## tetragonal FeBi2(101) (space group #140), 10.9 Å thick film
PBEsol+DMFT results
calculated band gap: 0.00 eV

## orthorhombic Sc3SeS2(100) (space group #71), 5.5 Å thick film
HSE results
calculated band gap: 0.00 eV

## tetragonal RuPt2Ni2Al5(110) (space group #99), 6.4 Å thick film
HSE results
calculated band gap: 0.00 eV

## TlCdInBr6, film with its surfaces parallel to the (11-20) planes, around 10 angstroms thick, outermost bromine swapped out for chlorine
HSE results
calculated band gap: 4.01 eV

## monoclinic ordered Hf0.5Zr2.5C2 (space group #12)
HSE results
calculated band gap: 0.00 eV

## SrPd2ZnAl (space group I-4m2), (100) surface, 4.2 Å film
GGA-PBEsol results
calculated band gap: 0.00 eV

## orthorhombic Sc3AlO (space group #47)
HSE results
calculated band gap: 0.00 eV

## PbGeN6Br2 (space group Pm)
HSE results
remark: doubtful: it relaxed to a cell whose proportions differ from the given one's by over 8%
calculated band gap: 3.58 eV

## orthorhombic SrMgGe3(001) (space group #63), 6.1 Å thick film
TASK results
calculated band gap: 0.00 eV

## RhCo3 (space group P63/mmc)
HSE results
calculated band gap: 0.00 eV

## rhombohedral Ag2Cu3(10-11) (space group #166), 4.7 Å thick film
HSE results
calculated band gap: 0.00 eV

## trigonal PdNiIn3(10-10) (space group #164), 11.5 Å thick film
r²SCAN results
calculated band gap: 0.00 eV